Computed values

HSE predicts that monoclinic Ge<sub>2</sub>STe (P2<sub>1</sub>/m) has a minimum interatomic distance of 2.371 Å.